Calculated properties

Q: What does rVV10 give for ordered GaTe$_{0.5}$Se$_{0.5}$ (P$\bar{6}$m2) (uniaxial strain ε = +1.2% along [11$\bar{2}$0])?
A: The minimum optical phonon frequency ω$_{min}$ at the Γ point (imaginary modes negative) is 19.50 cm-1.

Task: estimate the PBEsol result for KCu$_{3}$S$_{2}$ (potassium copper sulfide) (P$\bar{3}$m1).
Answer: minimum optical phonon frequency ω$_{min}$ at the Γ point (imaginary modes negative) 56.66 cm-1, average ε$_{∞}$ 5.963, direction-averaged lattice contribution to the thermal conductivity at room temperature 1.230 W m-1 K-1, phonon thermal conductivity perpendicular to the c-axis at room temperature 1.585 W m-1 K-1, c-axis phonon thermal conductivity κ$_{ph}$ at room temperature 0.521 W m-1 K-1 and mean κ$_{lat}$ of the monoisotopic crystal at room temperature 1.236 W m-1 K-1

Q: What does LDA give for La2AgSi (Fm-3m)?
A: The minimum optical phonon frequency ω$_{min}$ at the Γ point (imaginary modes negative) is 75.00 cm-1.

Task: estimate the PBE0-1/3 result for Zn2STe (P3m1).
Answer: minimum optical phonon frequency ω$_{min}$ at the Γ point (imaginary modes negative) 37.73 cm-1

Q: What does MACE-MPA-0 (machine-learned potential) give for Fe$_{4}$HfSi$_{3}$ (iron hafnium silicide) (P4/mmm) (-3% (001) biaxial strain, out-of-plane dimension fixed)?
A: The minimum optical phonon frequency ω$_{min}$ at the Γ point (imaginary modes negative) is 169.0 cm-1.

Q: What does HSE06+D3 give for LuHAt2 (P63/mmc) (at 1 GPa)?
A: The minimum optical phonon frequency ω$_{min}$ at the Γ point (imaginary modes negative) is 14.13 cm-1.

Task: estimate the r2SCAN result for CaMnSi2O6 (R-3) (-2% uniaxial strain along [11-20]).
Answer: minimum optical phonon frequency ω$_{min}$ at the Γ point (imaginary modes negative) 133.5 cm-1

Task: estimate the PBEsol result for the Mg-Sc-Zn-Sn compound MgScZnSn (F$\bar{4}$3m).
Answer: minimum optical phonon frequency ω$_{min}$ at the Γ point (imaginary modes negative) 111.5 cm-1

Task: estimate the optB88-vdW result for the Pd-Au compound Pd$_{3}$Au (I4/mmm).
Answer: minimum optical phonon frequency ω$_{min}$ at the Γ point (imaginary modes negative) 116.8 cm-1

Q: What does HISS give for Zr$_{3}$MnO (zirconium manganese oxide) (Pm$\bar{3}$m)?
A: The minimum optical phonon frequency ω$_{min}$ at the Γ point (imaginary modes negative) is 165.9 cm-1.

Task: estimate the PBEsol result for YAuGe (yttrium gold germanide) (P6$_{3}$mc).
Answer: minimum optical phonon frequency ω$_{min}$ at the Γ point (imaginary modes negative) 71.40 cm-1

Task: estimate the PET-MAD-S 1.6+D3(BJ) (machine-learned potential) result for argon (P6$_{3}$/mmc) (at 3 GPa).
Answer: minimum optical phonon frequency ω$_{min}$ at the Γ point (imaginary modes negative) 65.88 cm-1